Calculated properties

Formula  Symmetry  System  Theory  Result
Al1 Cr2 Mn3  P4/mmm, tetragonal  at 10 GPa  DFT (PBEsol)  density of states within about 0.2 eV of the Fermi level 0.681 states/eV per atom
SrCuMnGe2  I-4m2  +3% uniaxial strain along [001]  DFT (LDA)  density of states within about 0.2 eV of the Fermi level 0.613 states/eV per atom; spin polarisation near the Fermi level -4.09 %; largest spin moment on one atom 2.641 μB; magnetocrystalline anisotropy (positive for an easy axis) -0.028 meV/atom; magnetocrystalline anisotropy per volume (positive for an easy axis) -0.248 MJ/m³; orbital moment of the most magnetic element 0.018 μB
Cu2 S1 Sn1 Te3 Zn1  Cm, monoclinic  -  MS0  density of states within about 0.2 eV of the Fermi level 0.058 states/eV per atom
Pt2Co2GeSi3  Pm  -  DFT (LDA)  density of states within about 0.2 eV of the Fermi level 0.238 states/eV per atom
N4 Nb1 V2 Zr1  P4/mmm, tetragonal  -  SCAN  density of states within about 0.2 eV of the Fermi level 0.501 states/eV per atom; spin polarisation near the Fermi level 44.43 %; largest spin moment on one atom 1.932 μB
Al1 Mn1 V2  P4₂/mmc, tetragonal  -  DFT (r2SCAN)  density of states within about 0.2 eV of the Fermi level 0.555 states/eV per atom
As1 Cd1 P1  C2, monoclinic  at 1 GPa  SCAN+rVV10  density of states within about 0.2 eV of the Fermi level 0.283 states/eV per atom
Sc5P4S  I4/mmm  at 3 GPa  DFT (PBEsol)  density of states within about 0.2 eV of the Fermi level 0.198 states/eV per atom
Bi1 Co1 Sb1 Sn1  Pm, monoclinic  -  DFT (r2SCAN)  density of states within about 0.2 eV of the Fermi level 0.444 states/eV per atom; spin polarisation near the Fermi level -20.56 %; largest spin moment on one atom 1.675 μB
Ga1 Si1 V4  P4/mmm, tetragonal  -  DFT (LDA)  density of states within about 0.2 eV of the Fermi level 0.757 states/eV per atom
RhCuAl4  C2/m  -  DFT (PBEsol)  density of states within about 0.2 eV of the Fermi level 0.291 states/eV per atom
NbTi2Si2C5  P3m1  -  revTPSS  density of states within about 0.2 eV of the Fermi level 0.369 states/eV per atom
Ge1 Pd1 Ti1  P6̄2m, hexagonal  uniaxially strained by +2% along [11̄00]  MS-B86bl  density of states within about 0.2 eV of the Fermi level 0.436 states/eV per atom
Co1 Fe4 Ga5  P4/mmm, tetragonal  -  v2-sregTM  density of states within about 0.2 eV of the Fermi level 0.962 states/eV per atom; spin polarisation near the Fermi level -70.66 %; largest spin moment on one atom 0.789 μB
Al1 Ir3  I4/mcm, tetragonal  at 5 GPa  DFT (PBEsol)  density of states within about 0.2 eV of the Fermi level 0.761 states/eV per atom
Co3 Ni2 Ru3  Immm, orthorhombic  -  AM05  density of states within about 0.2 eV of the Fermi level 1.438 states/eV per atom; spin polarisation near the Fermi level -10.86 %; largest spin moment on one atom 0.880 μB